According to DFT-LDA, ZrTiO4 (P-4m2) (at 10 GPa) (remark: doubtful) has a mean electron effective mass of 0.87 m_e. According to DFT-LDA, BaSrZr₂O₆ (Fm3̄m, no. 225) (-1.6% isotropic strain within the (001) plane) has a mean electron effective mass of 0.46 m_e. At the DFT (PBEsol) level, Mg₄CdZnO₆ (P3̄m1, no. 164) (uniaxially strained by +2% along [112̄0], zero transverse strain) shows a mean electron effective mass of 0.34 m_e. At the DFT-LDA level, Mg₂Sc₂AlGaO₈ (Pm, no. 6) (uniaxially strained by +1.6% along [100], zero transverse strain) shows a mean electron effective mass of 0.45 m_e. At the WC level, wurtzite zinc(II) selenide (P6₃mc, no. 186) shows a mean electron effective mass of 0.08 m_e. Measurements on ZnSe (zincblende) find an electron mass of 0.17 m_e (density-of-states). At the r2SCAN meta-GGA level, PbCaZrTiO₆ (F4̄3m, no. 216) shows a mean electron effective mass of 0.72 m_e. According to DFT (PBE), ZnZrN₂ (Ima2, no. 46) has a mean electron effective mass of 0.88 m_e. At the RPBE level, AuLuCl4 (C2/m) shows a mean electron effective mass of 0.76 m_e. According to PBE+D3, lithium hexafluorophosphate (R3̄, no. 148) has a mean electron effective mass of 0.85 m_e. According to DFT (PBEsol), lanthanum scandate (P3m1, no. 156) has a mean electron effective mass of 1.01 m_e. According to r2SCAN meta-GGA, 8H-zinc sulphide (P6₃mc, no. 186) (+1.6% isotropic strain within the (0001) plane) has a mean electron effective mass of 0.19 m_e. Experiment gives unstrained ZnS (phase not stated) an electron mass of 0.28 m_e (at Γ). At the PBE+D3 level, GaAl₄BN₆ (Cm, no. 8) (under an applied pressure of 3 GPa) shows a mean electron effective mass of 0.36 m_e. At the rev-vdW-DF2 level, AlBN2 (Pmmn) shows a mean electron effective mass of 0.62 m_e. According to rSCAN, Zn₃S₂Se (P3m1, no. 156) (under an applied pressure of 6 GPa) has a mean electron effective mass of 0.19 m_e. According to TPSS, ScAl₃O₆ (P3̄m1, no. 164) has a mean electron effective mass of 0.40 m_e. According to mBJ, SnMgSiGeN₄ (Cm, no. 8) (ε_biax = +2% in the (001) plane, all other strains zero) has a mean electron effective mass of 0.74 m_e. According to DFT (PBE), orthorhombic calcium hydride (ε_biax = -2.4% in the (010) plane, all other strains zero) (remark: doubtful: the result may have an error that comes from the set-up or the analysis) has a mean electron effective mass of 0.72 m_e. According to r2SCAN meta-GGA, TaNb₂PO₁₀ (Pm, no. 6) (remark: doubtful) has a mean electron effective mass of 1.86 m_e. According to DFT (PBE), Cs₃Bi₇Se₁₂ (Cm, no. 8) ([100] axis strained uniaxially by +1%) has a mean electron effective mass of 0.21 m_e. At the r2SCAN meta-GGA level, titanium orthosilicate (P321, no. 150) shows a mean electron effective mass of 2.44 m_e. At the DFT (PBE) level, Zr₂N₂O (I4/mmm, no. 139) (remark: doubtful) shows a mean electron effective mass of 0.34 m_e. At the DFT (PBE) level, LiI (P63mc) (-0.75% biaxial strain in the (0001) plane) shows a mean electron effective mass of 0.34 m_e. At the DFT (PBE) level, Si2GeO6 (C222) (+2% biaxial strain in the (001) plane) shows a mean electron effective mass of 0.54 m_e. According to SCAN, hafnium titanate (I4̄m2, no. 119) (ε_biax = +1.5% in the (110) plane, all other strains zero) has a mean electron effective mass of 0.86 m_e. At the DFT (PBE) level, Rb₂TaNbO₆ (P4/mmm, no. 123) (remark: doubtful) shows a mean electron effective mass of 0.40 m_e. According to rev-vdW-DF2, WMoO₆ (Pmn2₁, no. 31) (+1% isotropic strain within the (010) plane) has a mean electron effective mass of 0.89 m_e. According to DFT-LDA, GaAlO3 (R32) (on the lattice of InAlO3) has a mean electron effective mass of 0.25 m_e. At the PBEsol+D3 level, an isolated sheet of InGaSe₂ (fixed InGaS₂ cell) (remark: doubtful) shows a mean electron effective mass of 0.45 m_e. At the DFT-LDA level, hydrogen (Cmmm, no. 65) (+1.5% [010]/[100] shear strain) (remark: doubtful: this method may have relaxed the cell to another structure than the given one) shows a mean electron effective mass of 0.46 m_e. According to GFN1-xTB (tight binding), W₂S₃Se (P3m1, no. 156) has a mean electron effective mass of 0.60 m_e. According to DFT (PBE), moissanite-6H (silicon carbide) ([112̄0] axis strained uniaxially by +0.5%) (remark: doubtful: the k-points may have missed a band edge, or a crossing of bands) has a mean electron effective mass of 0.50 m_e. Experimentally, unstrained SiC (6H, P63mc) has an electron mass of 0.61 m_e. At the r²SCAN+D3(BJ) level, Al2Ga6Te3Se3S2 (Pm) (at 1.5 GPa) shows a mean electron effective mass of 0.55 m_e.